Simulation summary

AuGaS2 (Cc), (010) surface, 16.8 Å film
functional: EV93
ionization energy: 5.4 eV

ZnSiSb2 (I-42d), (110) surface, 12.8 Å film
functional: GGA-PBEsol
ionization energy: 4.6 eV

Ba2HfS2Se2 (I4/mmm), (100) surface, 9.8 Å film
functional: r²SCAN
ionization energy: 4.7 eV

ordered MoSe₀.₅Te₁.₅ (P2/m), isolated sheet, 2 layers
functional: r²SCAN
ionization energy: 5.2 eV

cesium calcium tribromide (100) (Cmcm), 6.4 Å film
functional: vdW-DF3-opt1
ionization energy: 5.0 eV

ordered Cd₀.₈Zn₀.₂S (112̄0) (R3m), 8.1 Å film
functional: r²SCAN
ionization energy: 6.3 eV

HgZn4S4Se (Imm2), (100) surface, 7.8 Å film
functional: PBEsol+D3(BJ)
ionization energy: 5.6 eV

CaOBr (C2/m), isolated sheet, 2 layers
functional: r²SCAN
ionization energy: 7.8 eV

Sr₂Sc₂O₅ (010) (C2/m), 6.2 Å film
functional: GGA-PBEsol
ionization energy: 4.2 eV

Cd2Zn3Se5 (R3m), (11-20) surface, 4.1 Å film
functional: GGA-PBEsol
ionization energy: 5.8 eV

BaYAgSe₃ (110) (Cmcm), 4.0 Å film
functional: DFT-LDA
ionization energy: 4.7 eV

lead monosulfide (112̄0) (P6₃/mmc), 8.1 Å film
functional: revTPSS
ionization energy: 4.4 eV
measured: PbS (Fm-3m): ionisation energy 5 eV (photoemission threshold)